Simulation summary

Calculations on tetragonal Ba2BiNbO6 (P4/mmm) with revTPSS yield a density of states within about 0.2 eV of the Fermi level of 0.119 states/eV per atom.
With PBE, we obtain for orthorhombic WMo3Se4Te4 (Imm2) (+1.5% isotropic strain within the (010) plane) a theoretical smallest direct gap of 0.953 eV.
Calculations on monoclinic HfZrO4 (Pc) (-1% isotropic strain within the (001) plane) with HSE06@PBE yield a theoretical smallest direct gap of 6.246 eV.
With r²SCAN, we obtain for BaTi2O5 (C2) (-2.4% biaxial strain in the (100) plane) a mean electron mass of 0.98 m_e.
With r2SCAN+D3(BJ), we obtain for rhombohedral In2S3 (R-3m) an energy of formation of -0.80 eV/atom. As measured, In2S3 (I41/amd) has a formation enthalpy of -85 kcal/mol (298 K).
Calculations on wurtzite SiGe (P63mc) with PBEsol yield a hole mass (harmonic mean over directions) of 0.170 m_e.
With PBEsol, we obtain for tetragonal InPd6Au (P4/mmm) an energy of formation of -0.26 eV/atom.
With PBE+D3(BJ), we obtain for a sheet of CaCuCl4 a largest spin moment on one atom of 0.532 μB.